Calculated properties

r2SCAN+rVV10 with HSE06 band edges gives Pnma GaO2H(100) on Fm-3m Mg2Si(111) a barrier height for holes going from GaO2H to Mg2Si of -5.47 eV and a barrier height for electrons going from Mg2Si to GaO2H of -0.482 eV.
r2SCAN+rVV10 with HSE06 band edges predicts that F-43m ZnSe(111)A on R-3m RbSmO2(10-14) (remark: 4f levels left out) has a barrier height for holes going from ZnSe to RbSmO2 of 2.07 eV and a barrier height for electrons going from RbSmO2 to ZnSe of -0.473 eV.